Computed values

Formula & Symmetry & Case & Theory & Remark & Spin magnetic moment in the +2 charge state [μB] \\
\hline
monoclinic HfO2 & P21/c & Al on Hf's site next to Al on Hf's site & HSE06 hybrid DFT & the host may rearrange around Al_Hf–Al_Hf(+2); a lower state of Al_Hf–Al_Hf(+2) may be missing & 2 \\